formula, symmetry, system, functional, remark, total magnetic moment difference (cell with one vacancy minus perfect cell) [Bohr magnetons]
Pd3Cu3Ga2, Pmmm, neutral Ga vacancy, DFT (r2SCAN), -, 0.00
MgCdSe2, No. 115, neutral V(Se), r2SCAN+rVV10, -, 0.00
Hg4TeS3, No. 31, neutral V(S), DFT (r2SCAN), -, 0.00
NaDyO2, No. 15, neutral V(O), DFT (r2SCAN), 4f moments left out, 0.00
NdCu4Ag, F-43m, neutral Cu vacancy, r2SCAN+rVV10, 4f moments left out, 0.00
Zr6ON5, No. 12, neutral V(N), DFT (r2SCAN), -, 0.00
Ge3TeSe2, P3m1, neutral Se vacancy, r2SCAN+rVV10, -, 0.00
γ-Fe2WO6, -, neutral V(W), DFT (r2SCAN), -, 4
Sr4Ti5Si4O22, C2/m, neutral O vacancy, DFT (r2SCAN), unsure, 0.00
Ag4SnTe5, I4/m, neutral Sn vacancy, r2SCAN+rVV10, -, 0.00
ZrPdSi, No. 62, neutral V(Pd), DFT (r2SCAN), -, 0.00
Tl2Cu2GeTe4, Fmm2, neutral Te vacancy, DFT (r2SCAN), -, 0.00
Chevrel Mo3Se4, -, neutral V(Mo), r2SCAN+rVV10, -, 0.00
RbPtSi, Pnma, neutral Pt vacancy, DFT (r2SCAN), -, 0.00
InGa2N3, No. 36, neutral V(Ga), DFT (r2SCAN), -, 3
InRh2S4, No. 227, neutral V(Rh), DFT (r2SCAN), -, 0.00
FeSbTe, No. 14, neutral V(Fe), DFT (r2SCAN), -, 1.53
orthorhombic perovskite SrTcO3, No. 62, neutral V(O), DFT (r2SCAN), -, 0.00
MgAg, No. 221, neutral V(Mg), DFT-LDA, -, 0.00
Sr2Pt3Al5, No. 72, neutral V(Sr), DFT (r2SCAN), -, 0.00
CaNb8O14, No. 55, neutral V(O), DFT (r2SCAN), -, 0.63
rucklidgeite (PbBi2Te4), -, neutral V(Te), r2SCAN+rVV10, -, 0.00
GdNi7O12, Im-3, neutral O vacancy, r2SCAN+U, -, 2
Ba2La2Se5, No. 64, neutral V(Ba), DFT (r2SCAN), -, 0.00